Computed values

B3 Co4 (C2/c) by DFT (PBE) -> magnetization M 0.20 μB/atom